| Compound | Symmetry | Functional | Result |
|---|---|---|---|
| orthorhombic MoPt | Pmma, #51 | WC | near-Fermi-level density of states (DOS, window half-width ≈ 0.2 eV) 0.755 states/eV per atom; average v_F 3.637 10⁵ m/s |
| trigonal Ga2AlBSb4 | P3m1, #156 | r2SCAN | near-Fermi-level density of states (DOS, window half-width ≈ 0.2 eV) 0.032 states/eV per atom |